compound	symmetry	method	volume [Å³ per atom]
LaCo2Ni2Zn	Ama2	GGA-PBEsol	14.2
ordered W0.5Mo0.5Se2	C2/m	r2SCAN+D3(BJ)	20.5
ordered Mg0.6Zn0.4O	Immm	r²SCAN	9.5
KNaY4Cu2S8	Amm2	GGA-PBEsol	21.4